First-principles data

formula  space group  system  functional  remark  result
zinc-blende GaAs  F-43m  O on As's site next to Si on As's site  HSE06  the host may rearrange around O_As–Si_As(-2)  total magnetization for charge state q = -2 0 Bohr magnetons
zinc-blende ZnSe  F-43m  Cl on Se's site next to Cl on Se's site  HSE06  the host may rearrange around Cl_Se–Cl_Se(0)  total magnetization for charge state q = 0 0 Bohr magnetons
zinc oxide (ZnO)  -  (Na_{Zn} + H_{i}) complex  HSE06  -  total magnetization for charge state q = 0 0 Bohr magnetons
beta-gallium(III) oxide  -  (F_{O} + O_{i}) complex  HSE06  F_O–O_i(-1) has rearranged away from the named sites  total magnetization for charge state q = -1 0 Bohr magnetons
rhombohedral LAO  R-3c, rhombohedral  (Sr_{La} + V_{Al}) complex  HSE06  the host may rearrange around Sr_La–v_Al(0)  total magnetization for charge state q = 0 0 Bohr magnetons
wurtzite GaN  P63mc  As on N's site next to C on Ga's site  HSE06  As_N–C_Ga(+1) can rearrange into a lower defect; As_N–C_Ga can rearrange into a lower defect  total magnetization for charge state q = +1 0 Bohr magnetons
bixbyite indium(III) oxide  -  (C_{O} + C_{O}) complex  HSE06  a level of C_O–C_O may be missing  total magnetization for charge state q = +4 0 Bohr magnetons; total magnetization for charge state q = +2 0 Bohr magnetons
germanium (Ge)  -  (As_{Ge} + In_{Ge}) complex  HSE06  -  total magnetization for charge state q = 0 0 Bohr magnetons
baddeleyite (zirconium dioxide)  -  (C_{O} + Hf_{Zr}) complex  HSE06  C_O–Hf_Zr(+6) may not be converged  total magnetization for charge state q = +6 0 Bohr magnetons
HZO (HfZrO4)  Pc, monoclinic  point defect V_{Zr}, modeled as an ordered alloy  HSE06  v_Zr(0) can rearrange into a lower defect; the host may rearrange around v_Zr(0); v_Zr can rearrange into a lower defect  total magnetization for charge state q = 0 0 Bohr magnetons
beta-Si3N4  P63/m  Ge on Si's site next to P on Si's site  HSE06  Ge_Si–P_Si(-3) has rearranged away from the named sites; some electrons of Ge_Si–P_Si(-3) may be the host's own  total magnetization for charge state q = -3 0 Bohr magnetons
alpha-quartz SiO2  P3221  As on Si's site next to Ga on Si's site  HSE06  -  total magnetization for charge state q = +1 1 Bohr magnetons; total magnetization for charge state q = 0 0 Bohr magnetons; total magnetization for charge state q = -2 0 Bohr magnetons
IGZO (InGaZnO4)  P2/m, monoclinic  (Sn_{In} + V_{Ga}) complex, modeled as an ordered alloy  HSE06  the host may rearrange around Sn_In–v_Ga(+1)  total magnetization for charge state q = +1 1 Bohr magnetons
aluminum nitride (AlN)  -  (Sc_{Al} + H_{i}) complex  HSE06  -  total magnetization for charge state q = +1 0 Bohr magnetons; total magnetization for charge state q = -1 0 Bohr magnetons
C  Fd-3m  Mg on C's site next to interstitial C  HSE06  -  total magnetization for charge state q = -1 1 Bohr magnetons; total magnetization for charge state q = -2 0 Bohr magnetons
4H-silicon carbide  P6_3mc, hexagonal  (S_{C} + V_{Si}) complex  HSE06  S_C–v_Si can rearrange into a lower defect  total magnetization for charge state q = -1 1 Bohr magnetons; total magnetization for charge state q = -2 0 Bohr magnetons
θ-Al2O3  C2/m  Ga on Al's site next to a vacancy of O  HSE06  -  total magnetization for charge state q = 0 0 Bohr magnetons; total magnetization for charge state q = -1 1 Bohr magnetons; total magnetization for charge state q = -2 0 Bohr magnetons
rutile (titanium dioxide)  -  (Ga_{Ti} + Mg_{Ti}) complex  HSE06  sensitive to the host's soft mode  total magnetization for charge state q = -3 0 Bohr magnetons
zircon-type ZrSiO4  -  (Al_{Si} + V_{O}) complex  HSE06  -  total magnetization for charge state q = +2 1 Bohr magnetons; total magnetization for charge state q = +1 0 Bohr magnetons; total magnetization for charge state q = 0 1 Bohr magnetons; total magnetization for charge state q = -1 0 Bohr magnetons; total magnetization for charge state q = -2 1 Bohr magnetons
cubic calcium fluoride  -  (Na_{Ca} + O_{F}) complex  HSE06  the host may rearrange around Na_Ca–O_F(0)  total magnetization for charge state q = 0 0 Bohr magnetons
2H-WS2  P63/mmc  vacancy of S next to a vacancy of W  HSE06  a lower state of v_S–v_W(-1) may be missing  total magnetization for charge state q = -1 1 Bohr magnetons
indium phosphide (InP)  -  (N_{P} + Zn_{In}) complex  HSE06  -  total magnetization for charge state q = -1 0 Bohr magnetons
α-quartz germania  P3_121, trigonal  (Y_{Ge} + V_{O}) complex  HSE06  the host may rearrange around Y_Ge–v_O(-1)  total magnetization for charge state q = -1 0 Bohr magnetons
monoclinic HfO2  P21/c  W on Hf's site next to interstitial O  HSE06  the host may rearrange around W_Hf–O_i(-3)  total magnetization for charge state q = -3 3 Bohr magnetons
zinc-blende SiGe  -  (P_{Si} + V_{Si}) complex, modeled as an ordered alloy  HSE06  P_Si–v_Si(-1) can rearrange into a lower defect; P_Si–v_Si can rearrange into a lower defect; another spin is within 0.1 eV  total magnetization for charge state q = -1 2 Bohr magnetons
hexagonal lanthana  P-3m1, trigonal  (N_{O} + V_{La}) complex  HSE06  the host may rearrange around N_O–v_La(0)  total magnetization for charge state q = 0 2 Bohr magnetons
zinc telluride (ZnTe)  -  (N_{Te} + P_{Te}) complex  HSE06  -  total magnetization for charge state q = -2 0 Bohr magnetons
bromellite (beryllium oxide)  -  (B_{Be} + V_{Be}) complex  HSE06  some electrons of B_Be–v_Be(-5) may be the host's own; B_Be–v_Be(-5) may not be converged  total magnetization for charge state q = -5 0 Bohr magnetons
silicon (Si)  -  (C_{Si} + Ni_{i}) complex  HSE06  -  total magnetization for charge state q = 0 0 Bohr magnetons
gallium antimonide (GaSb)  -  point defect Ga_{Sb}  HSE06  Ga_Sb(-1) may not be converged  total magnetization for charge state q = -1 1 Bohr magnetons
CuAu-type InGaAs2  -  point defect S_{As}, modeled as an ordered alloy  HSE06  -  total magnetization for charge state q = +1 0 Bohr magnetons
sinoite (disilicon dinitride oxide)  -  point defect P_{Si}  HSE06  -  total magnetization for charge state q = +1 0 Bohr magnetons; total magnetization for charge state q = -1 0 Bohr magnetons